First-principles data

According to r²SCAN+rVV10, dicarbonyl(methylcyclopentadienyl)(nitrosyl)molybdenum adsorbed on a full inhibitor layer of acetylacetone (enol) (bound by Hacac + NH2* → C5H7O2* + NH3; 3.4 per nm²) on a-Si3N4 slab terminated by NH2 (4.3 nm⁻²) and NH (4.3 nm⁻²) (in-plane cell area 1.16 nm²) (remark: not checked against measurements; one patch of a glass that a learned potential made; the slab has a lower form) has an adsorption energy for molecular (undissociated) adsorption, negative if favourable of -0.64 eV.

At the r²SCAN+rVV10 level, tricarbonyl(trimethylenemethane)ruthenium adsorbed on a full inhibitor layer of aniline (bound by aniline → aniline*; 1.8 per nm²) on clean platinum (111) surface (in-plane cell area 1.67 nm²) (remark: not checked against measurements; it binds more strongly between the inhibitors) shows an adsorption energy for molecular (undissociated) adsorption, negative if favourable of -0.76 eV.

At the r²SCAN+rVV10 level, bis(diethylamino)silane adsorbed on a full inhibitor layer of aniline (bound by aniline → C6H6N* + ½ H2; 2.0 per nm²) on clean tungsten (110) surface (in-plane cell area 1.48 nm²) (remark: not checked against measurements) shows an adsorption energy for molecular (undissociated) adsorption, negative if favourable of -2.21 eV.

According to optB88-vdW//r²SCAN+rVV10, tetrakis(tert-butoxo)hafnium adsorbed on a full inhibitor layer of butylphosphonic acid (bound by BuPO3H2 + OH* → PC4H10O3* + H2O; 3.3 per nm²), less one molecule per cell, on amorphous HfO2 surface bearing 6.7 OH groups per nm² (in-plane cell area 1.19 nm²) (remark: not checked against measurements; crowded by its periodic images; one patch of a glass that a learned potential made) has an adsorption energy for molecular (undissociated) adsorption, negative if favourable of -1.69 eV.

According to r²SCAN+rVV10, H2O adsorbed on a full inhibitor layer of acetylacetone (enol) (bound by Hacac → C5H7O2* + ½ H2; 3.3 per nm²) on clean molybdenum (110) surface (in-plane cell area 1.54 nm²) (remark: this method missed its lab check on layers' densities and losses; includes a rearrangement of the surface; the reference surface relaxed to a lower form) has an adsorption energy for molecular (undissociated) adsorption, negative if favourable of -0.31 eV.

At the r²SCAN+rVV10 level, SiH3Cl adsorbed on (110) face of silicon in which every outermost atom carries one hydrogen atom (in-plane cell area 1.25 nm²) (remark: not checked against measurements) shows an adsorption energy for molecular (undissociated) adsorption, negative if favourable of -0.21 eV.

According to r²SCAN+rVV10, tetrakis(dimethylamido)hafnium adsorbed on a full inhibitor layer of aniline (bound by aniline + OH* → C6H6N* + H2O; 4.5 per nm²) on amorphous Al2O3 surface bearing 7.2 OH groups per nm² (in-plane cell area 1.11 nm²) (remark: not checked against measurements; one patch of a glass that a learned potential made; the slab has a lower form) has an adsorption energy for molecular (undissociated) adsorption, negative if favourable of -0.72 eV.

At the rev-vdW-DF2//r²SCAN+rVV10 level, phenol adsorbed on amorphous SiO2 with 4.1 OH per nm² (1.45 nm² cell) (remark: not checked against measurements; one patch of a glass that a learned potential made; the reference surface relaxed to a lower form; the slab has a lower form) shows an adsorption energy for molecular (undissociated) adsorption, negative if favourable of -1.07 eV.

At the r²SCAN+rVV10 level, tetrakis(dimethylamido)hafnium adsorbed on a full inhibitor layer of butanethiol (bound by BuSH → C4H9S* + ½ H2; 5.6 per nm²) on TiN(100) (clean surface) (in-plane cell area 1.78 nm²) (remark: not checked against measurements; its electronic state is in doubt; the reference layer relaxed to a lower form) shows an adsorption energy for molecular (undissociated) adsorption, negative if favourable of -0.55 eV.

According to r²SCAN+rVV10, (2,4-dimethylpentadienyl)(ethylcyclopentadienyl)ruthenium adsorbed on Cu2O(100) with 5.6 bridging OH per nm² (a model of copper's native oxide) (1.43 nm² cell) (remark: not checked against measurements; crowded by its periodic images) has an adsorption energy for molecular (undissociated) adsorption, negative if favourable of -1.18 eV.

According to r²SCAN+rVV10, tricarbonyl(trimethylenemethane)ruthenium adsorbed on a full inhibitor layer of acetic acid (bound by AcOH + OH* → C2H3O2* + H2O; 5.7 per nm²) on wurtzite CoO(0001) with 5.7 bridging OH per nm² (a model of native cobalt oxide) (in-plane cell area 1.40 nm²) (remark: not checked against measurements) has an adsorption energy for molecular (undissociated) adsorption, negative if favourable of -0.42 eV.

At the r²SCAN+rVV10 level, RuO4 adsorbed on bare NiSi(010) slab cut from the Pnma cell with b as its shortest edge (in-plane cell area 1.13 nm²) (remark: not checked against measurements; the adsorbed molecule has a nearly broken bond; the slab has a lower form) shows an adsorption energy for molecular (undissociated) adsorption, negative if favourable of -7.80 eV.